Simulation summary

Ca3 Ge1 O5 (P-43m) by DFT-LDA → calculated energy gap 2.58 eV
Au1 In1 Pd4 (Cmmm) by HSEsol → calculated energy gap 0.00 eV
Al7 As2 P1 Sb4 (R3m), at 4 GPa by mTASK → calculated energy gap 1.51 eV
Ag3 P1 Se4 (Pmn2_1), +1.5% isotropic strain within the (001) plane by GGA-PBEsol → calculated energy gap 0.27 eV